First-principles data

Q: What does r2SCAN with HSE06's shift give for amorphous Ga₃₀Ge₂₀Se₅₀ (remark: a learned potential made the glass)?
A: The refractive index at 1550 nm is 3.148.

Task: estimate the r2SCAN with HSE06's shift result for amorphous Si₁₀As₅Te₅₀S₃₅ (remark: a learned potential made the glass).
Answer: refractive index at 1550 nm 3.540

Q: What does r2SCAN with HSE06's shift give for amorphous Sn₁₅Ge₂₇Sb₂₆Se₃₂ (remark: a learned potential made the glass)?
A: The refractive index at 1550 nm is 4.717.

Task: estimate the r2SCAN with HSE06's shift result for amorphous As18Se49Te33 (remark: a learned potential made the glass).
Answer: refractive index at 1550 nm 3.490

Q: What does r2SCAN with HSE06's shift give for amorphous Si₂₅Sb₁₅Se₆₀ (remark: a learned potential made the glass)?
A: The refractive index at 1550 nm is 2.468.

Task: estimate the r2SCAN with HSE06's shift result for amorphous As₂₀Sb₅₀Te₃₀ (remark: a learned potential made the glass).
Answer: refractive index at 1550 nm 5.773

Task: estimate the r2SCAN with HSE06's shift result for amorphous Ge₂₀Sb₅₀Se₃₀ (remark: a learned potential made the glass).
Answer: refractive index at 1550 nm 5.101

Task: estimate the r2SCAN with HSE06's shift result for amorphous In₁₁Sn₇S₈₂ (remark: a learned potential made the glass).
Answer: refractive index at 1550 nm 2.432

Q: What does r2SCAN with HSE06's shift give for amorphous In18Te69Se13 (remark: a learned potential made the glass)?
A: The refractive index at 1550 nm is 4.396.

Task: estimate the r2SCAN with HSE06's shift result for amorphous As₅₀Sb₁₀Te₄₀ (remark: a learned potential made the glass).
Answer: refractive index at 1550 nm 4.621

Q: What does r2SCAN with HSE06's shift give for amorphous Si₆Sb₁₈Se₇₆ (remark: a learned potential made the glass)?
A: The refractive index at 1550 nm is 3.043.

Q: What does r2SCAN with HSE06's shift give for amorphous Ge₂₁Sb₁₃Te₆₆ (remark: a learned potential made the glass)?
A: The refractive index at 1550 nm is 4.676.

Task: estimate the r2SCAN with HSE06's shift result for amorphous Sb₂₈Te₄₄Se₂₈ (remark: a learned potential made the glass).
Answer: refractive index at 1550 nm 4.662

Q: What does r2SCAN with HSE06's shift give for amorphous As₁₃Se₅₆S₃₁ (remark: a learned potential made the glass)?
A: The refractive index at 1550 nm is 2.490.

Task: estimate the r2SCAN with HSE06's shift result for amorphous Ge₁₆Sb₂₀Se₆₄ (remark: a learned potential made the glass).
Answer: refractive index at 1550 nm 2.777

Task: estimate the r2SCAN with HSE06's shift result for amorphous Ga₃₀Ge₁₅Se₅₅ (remark: a learned potential made the glass).
Answer: refractive index at 1550 nm 2.842